Within r2SCAN meta-GGA, the (11-20) face of Au-Cu compound Au3Cu in R-3m, No. 166 (4.3 Å film) is found to have an average nearest-neighbor distance of 2.661 angstrom, a film thickness t from the outermost nuclear positions of 2.830 angstrom and a separation of the closest pair of atoms of 2.417 angstrom. The (11-20) face of rubidium gold telluride RbAuTe in P6_3/mmc, No. 194 (7.0 Å film) was studied in r2SCAN meta-GGA, where its average nearest-neighbor distance equals 2.943 angstrom, its film thickness t from the outermost nuclear positions equals 5.157 angstrom and its separation of the closest pair of atoms equals 2.613 angstrom.